1. Fe5O7F3 (Pmn2_1): r2SCAN+U shifted to the HSE06 gap theoretical onset–gap separation (E_onset − E_gap) 0.17 eV, lowest photon energy with direct absorption coefficient α_dir ≥ 10 μm⁻¹ 1.65 eV, linear absorption coefficient (direct transitions, 589 nm) 28 per μm, ideal solar cell efficiency η (thickness L = 0.5 μm, direct absorption) 29.0 %
2. ZnHf4C2S (P-6m2): r²SCAN ρ × λ (worst axis) 57.2 ×10⁻¹⁶ Ω m²
3. Hf2FePt intermetallic (P4/mmm): r²SCAN shear elastic modulus 56.0 GPa, Young's modulus 151 GPa, Poisson's ratio (μ) 0.35, ρ_calc 14.8 g/cm^3, modulus of hydrostatic compression 170 GPa, Ranganathan–Ostoja-Starzewski anisotropy index 0.02
4. Ni2ZnGa intermetallic (P4/mmm): r²SCAN elastic constant C11 178 GPa, elastic constant C12 172 GPa, elastic constant C13 167 GPa, elastic constant C33 184 GPa, elastic constant C44 112 GPa, elastic constant C66 114 GPa
5. Cs2Ag2ZrS4 (cesium silver zirconium sulfide) (P4_2/mcm): r2SCAN+rVV10 shifted to the HSE06 gap index of refraction at 589 nm for light polarized perpendicular to the c-axis 2.33, refractive index along the c axis at 589 nm 2.24
6. GdPt2InSi (gadolinium platinum indium silicide) (P4/nmm): r²SCAN formation energy from the elements -1.0 eV atom⁻¹
7. Rh2GaSi (rhodium gallium silicide) (P4/mmm): r²SCAN per-atom electron population of the occupied Rh(4d) states 8.4, normalized first moment of the occupied Rh 4d projected density of states about EF -3.52 eV, per-atom electron population of the occupied Ga(4s) states 1.0, normalized first moment of the occupied Ga 4s projected density of states about EF -7.75 eV, per-atom electron population of the occupied Ga(4p) states 2.1, normalized first moment of the occupied Ga 4p projected density of states about EF -4.71 eV
8. La2PtAgGe4 (lanthanum platinum silver germanide) (Amm2): r²SCAN density of electronic states at εF 0.33 per eV per atom
9. Ba2AuSb (barium gold antimonide) (Fm-3m): r2SCAN+rVV10 dNN(Ba–Au) 3.55 Å, dNN(Ba–Sb) 3.55 Å
10. Na2Ca2WO6 (sodium calcium tungsten oxide) (C2/m): r²SCAN effective mass of holes in the b direction 3.4 mₑ, effective mass of holes normal to the (100) plane 5.1 mₑ, effective mass of holes in the c direction 24 mₑ
11. Pt9ZnIn2 intermetallic (P4/mmm): r²SCAN real dielectric function ε1(633 nm) 3.7, dielectric loss factor ε″ at 633 nm wavelength 41
12. BaAg2 intermetallic (I4_1/amd): r²SCAN real dielectric function ε1(633 nm) -9.9, dielectric loss factor ε″ at 633 nm wavelength 15